Simulation summary

| Crystal | Symmetry | Case | Theory | Remark | Electron effective mass m* [m0] |
|---|---|---|---|---|---|
| defect chalcopyrite mercury gallium selenide | - | +2% biaxial strain in the (001) plane, other dimensions held | r²SCAN | - | 0.14 |
| LiLu4AlSe8 | #216 | -2.4% biaxial strain in the (110) plane | GGA-PBE | - | 0.27 |
| gallium telluride | - | freestanding sheet, -1% biaxial strain in its plane | LDA | - | 0.32 |
| Ca6Bi3Br2Cl | P31m | - | LAK | - | 0.25 |
| KLaSn2O6 | #121 | -2.25% biaxial strain in the (001) plane | GGA-PBEsol | - | 0.33 |
| InScN2 | P3m1 | +2% uniaxial strain along [1-100] | GGA-PBEsol | - | 0.19 |
| ordered In0.4Al0.6N | #160 | - | GGA-PBEsol | - | 0.17 |
| Mo2SSe3 | P-6m2 | -0.75% biaxial strain in the (0001) plane | MS2 | - | 0.63 |
| Pb2TiHfO6 | #123 | at 4 GPa | GGA-PBEsol | doubtful | 0.73 |
| Ba2SrZr3O9 | #123 | - | GGA-PBE | - | 0.50 |
| W2Mo2S3Se5 | #8 | +2% biaxial strain in the (100) plane, other dimensions held | PBE+D3(BJ) | - | 0.59 |
| W3MoO12 | I4mm | +1.6% uniaxial strain along [001], other dimensions held | r²SCAN | - | 0.27 |
| ScAlNb2O8 | #21 | +3.6% biaxial strain in the (010) plane, other dimensions held | GGA-PBEsol | doubtful | 0.51 |
| Al5PAs2Sb2 | #8 | +1.2% uniaxial strain along [001] | GGA-PBE | doubtful | 0.37 |
| cubic perovskite CsCdF3 | Pm-3m | -0.8% biaxial strain in the (001) plane | PW91 | - | 0.41 |
| Sc2AgCuCl8 | P-4 | +4.5% biaxial strain in the (110) plane, other dimensions held | GGA-PBEsol | - | 0.98 |